DFT results

monoclinic Ba2LaTaO6 (space group No. 14), +6.75% [001]/[010] shear strain by r2SCAN (remark: doubtful) => CBM effective mass 0.82 m_e
rhombohedral RbGdTe2 (space group No. 166) by PET-OMat-S (machine-learned potential) => lowest ω_opt(Γ) (< 0 if imaginary) 58.70 cm^-1